Formula, System, Functional, Remark, Result
"Si(100)-(2×1), with one Cl on each dimer atom", "O atom (in C3H6O2; bonded to H and C) of reacted EtCOOH (inserted into a surface Si-Si bond), coverage 0.85 per nm²", r2SCAN on r2SCAN+rVV10 geometries, other products may be lower, Bader effective charge of oxygen in the ground state -1.22 e; q_Bader(O) with the core hole (hole charge included) -0.79 e; adsorbate Bader electron gain in the core-hole state (overstates charge transfer) 0.25
amorphous In-Ga-Zn oxide (In:Ga:Zn = 1:3:6), "O atom (bonded to 1 Ga and 2 Zn; 3.91 Å from the defect) at interstitial H (charge +1; as a hydroxyl; nearest metals Ga at 2.4 Å, Zn at 2.6 Å, Zn at 2.7 Å, Zn at 2.8 Å and Ga at 3.2 Å)", r²SCAN, such values missed their lab check; a learned potential made the glass, electric quadrupole coupling constant C_Q of the O-17 nucleus 5.42 MHz; quadrupole asymmetry parameter η 0.78